{"compound": "orthorhombic Ca2Ga3", "space_group": "Fdd2", "method": "DFT-r2SCAN", "shear modulus [GPa]": 34, "Young's modulus [GPa]": 83}
{"compound": "monoclinic Gd24ScGa7O48", "space_group": "Cm", "method": "DFT-r2SCAN", "shear modulus [GPa]": 61, "Young's modulus [GPa]": 160}
{"compound": "orthorhombic GaAl7Ta16O48", "space_group": "Fmmm", "method": "DFT-r2SCAN", "shear modulus [GPa]": 127, "Young's modulus [GPa]": 326}
{"compound": "BaAg7Cl12", "space_group": "Im-3", "method": "r2SCAN+rVV10", "shear modulus [GPa]": 8, "Young's modulus [GPa]": 23}
{"compound": "CaZrNi2As2", "space_group": "P-3m1", "method": "r2SCAN+rVV10", "shear modulus [GPa]": 56, "Young's modulus [GPa]": 145}
{"compound": "tetragonal Ta2Ge", "space_group": "I4/mcm", "method": "DFT-r2SCAN", "shear modulus [GPa]": 97, "Young's modulus [GPa]": 254}
{"compound": "InV2O5", "space_group": "Cmcm", "method": "DFT-r2SCAN", "shear modulus [GPa]": 65, "Young's modulus [GPa]": 173}
{"compound": "triclinic Cs2PSe5", "space_group": "P-1", "method": "r2SCAN+rVV10", "shear modulus [GPa]": 7, "Young's modulus [GPa]": 18}